Simulation summary

1. Hf2ZrTiN (P4/mmm): r²SCAN EFG V_zz (Hf) -31.0 ×10²¹ V/m², η_Q(Hf) 0.07, absolute value of the nuclear quadrupole coupling constant of hafnium 2529 MHz, frequency of the uppermost Hf NQR line 542 MHz, EFG V_zz (Zr) -11.7 ×10²¹ V/m², η_Q(Zr) 0.00
2. SrSnBi4 (C2/m): r²SCAN+rVV10 EFG V_zz (Sr) 2.50 ×10²¹ V/m², η_Q(Sr) 0.87, absolute value of the nuclear quadrupole coupling constant of strontium 18.4 MHz, frequency of the uppermost Sr NQR line 2.88 MHz, EFG V_zz (Sn) -8.27 ×10²¹ V/m², η_Q(Sn) 0.04